Computed values

ωB97M-V//ωB97X-D3(BJ) predicts that the gas-phase dissociation GaBr3(OMe2)⁺ → GaBr3 + Me2O⁺ (remark: not checked against measurements) has an E_diss at 0 K of 1.29 eV.
ωB97M-V//ωB97X-D3(BJ) gives the gas-phase dissociation nOctSH⁺ → CH3CH2CH2CH2CH2CH2CH2CH2⁺ (rearranged) + SH (parent molecule: 1-octanethiol) (remark: not checked against measurements) an E_diss at 0 K of 1.22 eV.